Calculated properties

Calculations on Os on Ge's site in rutile GeO2 (space group P42/mnm) (charge +1, spin 3/2, about D2h symmetry, nucleus: Ge with 6 O at 1.84 to 1.91 Å, 2.94 Å from the atom with the most spin, mean of 2 alike) with DFT-HSE06 (remark: the ground state is unsure; the isotropic part lacks core polarization) yield a principal ⁷³Ge hyperfine value (smallest in size) of -10.4 MHz, a principal ⁷³Ge hyperfine value (middle in size) of -10.4 MHz and a principal ⁷³Ge hyperfine value (largest in size) of -11.6 MHz.

Calculations on a substitutional Cu atom (Cu$_{Ge}$) in Ge (germanium) (at the measured lattice, charge 0, spin 1/2, about Cs symmetry, nucleus: Ge with 4 Ge at 2.45 to 2.47 Å, 6.12 Å from the atom with the most spin, mean of 4 alike) with DFT-HSE06 (remark: probably depends on the cell's size; sensitive to the k-mesh; the isotropic part lacks core polarization) yield a principal ⁷³Ge hyperfine value (smallest in size) of -1.35 MHz, a principal ⁷³Ge hyperfine value (middle in size) of -1.43 MHz and a principal ⁷³Ge hyperfine value (largest in size) of -4.96 MHz.